Computed values

Q: What does vdW-DF2 give for In(NMe2)3 adsorbed on bare Cu(111) (coverage 0.67 per nm², intact)?
A: The length of the shortest adsorbate-to-surface In-Cu bond is 2.57 Å.